Compound & Space group & Case & Functional & Remark & Result \\
\hline
BiPt2Te3 & P-3m1 & neutral tellurium monovacancy (V_{Te}), supercell size: 36 atoms & r²SCAN & - & mean outward NN displacement Δr around the defect 0.091 Å; largest host-atom relaxation distance 0.173 Å \\
MnS5F & P1 & sheet, 2 layers & HSE06 & doubtful & work function Φ 5.83 eV \\
1T-silicon ditelluride & - & silver on the silicon site (Ag_{Si}), 1/9 substitution & SevenNet-l3i5 (machine-learned potential) & doubtful: it includes the strain energy of another functional's geometry & energy of substitution 0.09 eV \\
Pb2Mg2S3Se & Pm & - & r²SCAN & - & lattice parameter a 6.875 Å; unit-cell edge length b 3.969 Å; lattice parameter c 7.061 Å \\